Computed values

orthorhombic Bi₂O₂(SO₃) [Pnma] by r²SCAN+rVV10 → magnetization M 0.00 μB per atom
W2MoN6 [R32] by DFT-r2SCAN → magnetization M 0.00 μB per atom
Ca2Nd2Sb2O [I4/mmm] by DFT-r2SCAN (remark: 4f moments left out) → magnetization M 0.00 μB per atom
tetragonal V₃Cu₄ [I4/mmm] by DFT-r2SCAN → magnetization M 0.00 μB per atom
rhombohedral Sc₂MoFe₃ [R3̄m] by DFT-r2SCAN → magnetization M 0.00 μB per atom
monoclinic Ba₂GaSe₃ [C2] by DFT-r2SCAN → magnetization M 0.00 μB per atom
monoclinic Na₆Li₂Co₅MnW₆O₂₈ [Cm] by r²SCAN+U (remark: the magnetic order is undecided) → magnetization M 0.04 μB per atom
orthorhombic WS₂ (tungsten disulfide) [Pnma] by DFT-r2SCAN → magnetization M 0.00 μB per atom
tetragonal Sc₂SnTe₅ [I4/mmm] by r²SCAN+rVV10 → magnetization M 0.00 μB per atom
tetragonal CoGa₂ [P4/mmm] by DFT-r2SCAN (remark: the magnetic order is undecided) → magnetization M 0.05 μB per atom
NiIr2O5 [Pnma] by r²SCAN+U → magnetization M 0.00 μB per atom
tetragonal ScS₂ [P4₂/nmc] by r²SCAN+rVV10 → magnetization M 0.00 μB per atom
tetragonal Ti₅CoC₅ [P4/nmm] by DFT-r2SCAN (remark: the magnetic order is undecided) → magnetization M 0.18 μB per atom
tetragonal LaMo₃N₅ [P4/mmm] by DFT-r2SCAN → magnetization M 0.00 μB per atom
monoclinic Mn₃InGaAs₄ [Pm] by r²SCAN+rVV10 (remark: the magnetic order is undecided) → magnetization M 1.13 μB per atom
rhombohedral Cd₃TeO₆ (cadmium orthotellurate) [R3̄] by r²SCAN+rVV10 → magnetization M 0.00 μB per atom